When the (11-20) facet of BeCdZnSe3 (space group P3m1) (7.9 Å film) is calculated with HSE06@PBE, the calculated energy band gap is 2.85 eV.
When substitutional P on the Ge site (next to 3 Ge and 1 Sn) in ordered Sn0.25Ge0.75 (space group P63mc) (1 in 24) is calculated with r2SCAN, the substitutional energy is 0.51 eV.
We ran PBEsol on the (10-10) facet of CoNi2Si6 (space group P-3m1) (13.1 Å film) and found that its specific surface energy is 1.81 J m⁻².
When a neutral Ta vacancy in TaW2MoN4 (space group P3m1) (32-atom cell) is calculated with PBE, the electronic density of states near the Fermi level (within about 0.4 eV) is 0.488 states/eV per atom.
We ran r2SCAN on a slab cut parallel to the (100) plane of Ti2BC (about 9 Å thick (on the ordered crystal's own axes), with Mn for the outermost Ti) and found that its electronic density of states near the Fermi level (within about 0.2 eV) is 0.576 states/eV per atom.
When Se substituting for O in Hf3O (space group R-3c) (1 in 8) is calculated with r2SCAN, the substitutional energy is 5.52 eV.
When the (100) facet of RhCo (space group C2/m) (12.5 Å film) is calculated with PBEsol, the average nearest-neighbor distance is 2.493 Å, the film thickness t from the outermost nuclear positions is 10.45 Å and the shortest nearest-neighbor distance is 2.426 Å.
When the (11-20) facet of L11 PtPd (space group R-3m) (9.6 Å film) is calculated with LDA (remark: doubtful: it includes the strain energy of another functional's geometry), the specific surface energy is 2.40 J m⁻².
When a neutral Sc vacancy (site 2 of 3) in Sc3In3AlN7 (space group Cm) (28-atom cell, from the pure elements) is calculated with r2SCAN (remark: doubtful: it includes the strain energy of another functional's geometry), the formation energy E_f is 9.49 eV.
We ran r2SCAN on substitutional Zr on the Nb site (site 2 of 2) in LaYNb2O8 (space group C2) (25% Zr) and found that its a-axis lattice constant is 7.247 Å, its unit-cell parameter b is 11.22 Å, its unit cell dimension c is 5.186 Å, its average distance from the impurity site to the 4 nearest atoms is 2.022 Å and its ΔV/V (per-atom volumes) is 0.591 %.
We ran LDA on the (010) facet of ordered Sn0.5Si0.5O2 (space group Cmmm) (6.4 Å film) and found that its specific surface energy is 1.28 J m⁻².
When the (10-10) facet of Ti3Ta3Ru4Cu2 (space group P-3m1) (7.6 Å film) is calculated with PBE, the calculated energy band gap is 0.00 eV.
We ran PBEsol on a nanosheet of Bi2BrI3Cl2 (remark: doubtful) and found that its ionization potential is 6.79 eV.
When B substituting for C in β-K2CO3 (space group C2/c) (25% B) is calculated with r2SCAN, the net spin magnetization integrated over the cell is 1 μ_B and the maximum site-projected spin moment is 0.221 μ_B.
We ran PBEsol on substitutional Zn on the Fe site in LiFeO2 (space group I41/amd) (1 in 8) and found that its substitutional energy is -0.46 eV.
When a neutral Sn-on-Zr antisite defect in ZrSnS4 (space group Pc) (24-atom cell) is calculated with PBEsol, the calculated widest band gap in the vicinity of the Fermi level is 0.310 eV and the calculated ε(lowest unoccupied) − ε(highest occupied) is 0.310 eV.